{"compound": "amorphous HfO2 with 6.7 OH/nm²", "system": "HfCl4 adsorbed on a full inhibitor layer of FC6H4NH2 (bound by FC6H4NH2 + OH* → C6H5NF* + H2O; 3.3 per nm²), 1.19 nm² cell, gas at 10 Pa", "method": "transition-state theory on ωB97M-V//r2SCAN+rVV10", "remark": "not checked against measurements; it binds more strongly between the inhibitors; one patch of a glass that a learned potential made; rates may be too high at low temperature; with estimated vibrations", "log10 of the equilibrium site occupancy (fraction of sites) by the intact molecule at 250 °C, neglecting reactions": -6.2}